First-principles data

At the ωB97M-V//ωB97X-D3(BJ) level, the gas-phase protolytic release of MeCpH from (MeCp)Rh(chd) by CH3CH2OH, leaving Rh(CH3CH2O)(chd) (MeCpH: 1-methylcyclopentadiene, chd: 1,3-cyclohexadiene) (remark: this method missed its lab check on transition metals' reaction enthalpies) shows a reaction enthalpy at 298 K of 175.6 kJ/mol, a Gibbs energy of reaction at 100 °C and 1 bar of 168.2 kJ/mol, a Gibbs energy of reaction at 200 °C and 1 bar of 166.6 kJ/mol, a Gibbs energy of reaction at 300 °C and 1 bar of 165.2 kJ/mol and a Gibbs energy of reaction at 400 °C and 1 bar of 163.8 kJ/mol.

According to r2SCAN-D4//ωB97X-D3(BJ), the gas-phase oxidative addition Rh(EtCp)(CO) + CH3OH → RhH(CH3O)(EtCp)(CO) (remark: the same calculation in ωB97M-V missed its lab check on transition metals' reaction enthalpies) has a reaction enthalpy at 298 K of -91.2 kJ/mol.

According to r2SCAN-D4//ωB97X-D3(BJ), the gas-phase ligand exchange Sb(N(CH3)2)3 + Si2H6 → SbH(N(CH3)2)2 + CH3N(CH3)SiH2SiH3 (remark: not checked against measurements) has a reaction enthalpy at 298 K of -22.3 kJ/mol.

According to r2SCAN-D4//ωB97X-D3(BJ), the gas-phase oxidative addition Ru(CH3)Cp(CO) + GeH4 → RuH(GeH3)(CH3)Cp(CO) (remark: the same calculation in ωB97M-V missed its lab check on transition metals' reaction enthalpies) has a reaction enthalpy at 298 K of -152.6 kJ/mol.

According to r2SCAN-D4//ωB97X-D3(BJ), the gas-phase abstraction Cu(P(CH3)3)(acac) + Cl → Cu(P(CH2)(CH3)2)(acac) + HCl (acac: acetylacetonate) (remark: the same calculation in ωB97M-V missed its lab check on transition metals' reaction enthalpies) has a reaction enthalpy at 298 K of -40.4 kJ/mol.

According to PW6B95-D3(BJ)//ωB97X-D3(BJ), the bimolecular gas-phase exchange NiHCl + AlH3 → NiH2 + AlH2Cl (remark: not checked against measurements; a ground state's spin is unsure) has a reaction enthalpy at 298 K of -12.6 kJ/mol.

At the ωB97M-V//ωB97X-D3(BJ) level, the formation of Ir(PF3)4 and HCl from IrH(PF3)4 and a free Cl atom via gas-phase abstraction (remark: this method missed its lab check on transition metals' reaction enthalpies; strong spin-orbit coupling is left out) shows a reaction enthalpy at 298 K of -79.6 kJ/mol, a Gibbs energy of reaction at 100 °C and 1 bar of -89.9 kJ/mol, a Gibbs energy of reaction at 200 °C and 1 bar of -92.5 kJ/mol, a Gibbs energy of reaction at 300 °C and 1 bar of -95.0 kJ/mol and a Gibbs energy of reaction at 400 °C and 1 bar of -97.4 kJ/mol.

At the r2SCAN-D4//ωB97X-D3(BJ) level, the bimolecular gas-phase exchange AlH2F + BH3 → AlH3 + BH2F (remark: not checked against measurements) shows a reaction enthalpy at 298 K of 38.9 kJ/mol.

At the PW6B95-D3(BJ)//ωB97X-D3(BJ) level, the gas-phase reaction Al(NH2)Cl2 + NH3 → Al(NH2)2Cl + HCl shows a reaction enthalpy at 298 K of 67.1 kJ/mol.

According to r2SCAN-D4//ωB97X-D3(BJ), the insertion reaction BBr3 + SiF2 → BBr2SiBrF2 in the gas phase has a reaction enthalpy at 298 K of -168.8 kJ/mol.

At the PW6B95-D3(BJ)//ωB97X-D3(BJ) level, the bimolecular gas-phase exchange HfF4 + SiCl4 → HfClF3 + SiCl3F (remark: not checked against measurements) shows a reaction enthalpy at 298 K of -30.2 kJ/mol.

According to CCSD(T)//ωB97X-D3(BJ), the gas-phase protolysis Ta(CH3)Cl2I2 + HI → TaCl2I3 + CH4 (remark: the same calculation in ωB97M-V missed its lab check on transition metals' reaction enthalpies) has a reaction enthalpy at 298 K of -126.5 kJ/mol.

According to CCSD(T)//ωB97X-D3(BJ), the gas-phase abstraction SiH3N(CH3)2 + F → SiH2N(CH3)2 + HF has a reaction enthalpy at 298 K of -192.9 kJ/mol.

According to r2SCAN-D4//ωB97X-D3(BJ), the gas-phase addition Mo((CH3)3CN)2Cl2 + NH3 → Mo((CH3)3CNH)((CH3)3CN)(NH2)Cl2 (remark: not checked against measurements) has a reaction enthalpy at 298 K of -27.6 kJ/mol.

According to CCSD(T)//ωB97X-D3(BJ), the gas-phase reaction HfH2Cl2 + H2 → HfH3Cl + HCl (remark: the same calculation in ωB97M-V missed its lab check on transition metals' reaction enthalpies) has a reaction enthalpy at 298 K of 210.3 kJ/mol.

According to PBE0-D3(BJ)//ωB97X-D3(BJ), the gas-phase oxygen transfer Pt(PF3)3 + N2O → PtO(PF3)3 + N2 (remark: the same calculation in ωB97M-V missed its lab check on transition metals' reaction enthalpies; a species has a lower, rearranged form; strong spin-orbit coupling is left out; a species is a high-lying triplet, not what would really form) has a reaction enthalpy at 298 K of 98.8 kJ/mol.